First-principles data

Task: estimate the DFT (r2SCAN) result for Ca2ScSbO6 (P21/c).
Answer: electronic dielectric permittivity ε_el (r2SCAN meta-GGA) 3.88

Q: What does DFT (r2SCAN) give for HgSb2O6 (P-31m)?
A: The electronic dielectric permittivity ε_el (r2SCAN meta-GGA) is 4.41.

Q: What does DFT (r2SCAN) give for monoclinic ThTa₂O₇ (C2/m)?
A: The electronic dielectric permittivity ε_el (r2SCAN meta-GGA) is 4.97.

Q: What does DFT (r2SCAN) give for cubic Er₂Ge₂O₇?
A: The electronic dielectric permittivity ε_el (r2SCAN meta-GGA) is 4.04.

Task: estimate the DFT (r2SCAN) result for triclinic Li₃TlNb₈O₂₂ (P1).
Answer: electronic dielectric permittivity ε_el (r2SCAN meta-GGA) 5.44

Q: What does DFT (r2SCAN) give for La2MoO6 (I41/acd)?
A: The electronic dielectric permittivity ε_el (r2SCAN meta-GGA) is 4.21.

Task: estimate the DFT (r2SCAN) result for monoclinic KAgTeS₃ (P2₁/c).
Answer: electronic dielectric permittivity ε_el (r2SCAN meta-GGA) 5.41

Task: estimate the DFT (r2SCAN) result for triclinic Sm₁₁Y₅O₂₄ (P1).
Answer: electronic dielectric permittivity ε_el (r2SCAN meta-GGA) 3.88

Task: estimate the DFT (r2SCAN) result for LuVO4 (Cmcm).
Answer: electronic dielectric permittivity ε_el (r2SCAN meta-GGA) 3.77

Task: estimate the DFT (r2SCAN) result for tetragonal In₂TeS₂ (I4₁md).
Answer: electronic dielectric permittivity ε_el (r2SCAN meta-GGA) 5.52

Q: What does DFT (r2SCAN) give for colquiriite-type LiCaGaF₆?
A: The electronic dielectric permittivity ε_el (r2SCAN meta-GGA) is 2.09.

Task: estimate the DFT (r2SCAN) result for orthorhombic Sr₂PbO₄ (Pbam).
Answer: electronic dielectric permittivity ε_el (r2SCAN meta-GGA) 4.25

Q: What does DFT (r2SCAN) give for monoclinic BaBi₂O₄ (C2/m)?
A: The electronic dielectric permittivity ε_el (r2SCAN meta-GGA) is 4.00.

Q: What does DFT (r2SCAN) give for triclinic La₈BiSc₇O₂₄ (P1̄)?
A: The electronic dielectric permittivity ε_el (r2SCAN meta-GGA) is 4.74.

Task: estimate the DFT (r2SCAN) result for monoclinic AlCl₃ (C2/m).
Answer: electronic dielectric permittivity ε_el (r2SCAN meta-GGA) 2.85

Q: What does DFT (r2SCAN) give for orthorhombic AgPtAsS₂ (Cmc2₁)?
A: The electronic dielectric permittivity ε_el (r2SCAN meta-GGA) is 15.90.

Task: estimate the DFT (r2SCAN) result for HgAlSbTe (R3m).
Answer: electronic dielectric permittivity ε_el (r2SCAN meta-GGA) 11.57

Task: estimate the DFT (r2SCAN) result for rhombohedral AlGeTe (R3̄m).
Answer: electronic dielectric permittivity ε_el (r2SCAN meta-GGA) 8.96

Task: estimate the DFT (r2SCAN) result for tetragonal Li₆ZnO₄ (P4₂/nmc).
Answer: electronic dielectric permittivity ε_el (r2SCAN meta-GGA) 2.97

Q: What does DFT (r2SCAN) give for rhombohedral Sb₂Te₂S (R3̄m)?
A: The electronic dielectric permittivity ε_el (r2SCAN meta-GGA) is 23.48.

Task: estimate the DFT (r2SCAN) result for monoclinic Cu₂CdTiSeS₃ (Cm).
Answer: electronic dielectric permittivity ε_el (r2SCAN meta-GGA) 9.88

Task: estimate the DFT (r2SCAN) result for trigonal YSc₂N₃ (P3̄m1).
Answer: electronic dielectric permittivity ε_el (r2SCAN meta-GGA) 10.20

Q: What does DFT (r2SCAN) give for ZnAlAsSe (Pmn21)?
A: The electronic dielectric permittivity ε_el (r2SCAN meta-GGA) is 7.28.

Task: estimate the DFT (r2SCAN) result for cubic IrAsSe (P2₁3).
Answer: electronic dielectric permittivity ε_el (r2SCAN meta-GGA) 15.16